Computed values

DFT (r2SCAN) predicts that TiZr₂Cr₂O₁₂ (space group P1̄) has an average volume per atom of 13 Å3/atom.
DFT (r2SCAN) gives Tl2Zr2O7 (space group Fd-3m) a K0 of 148 GPa.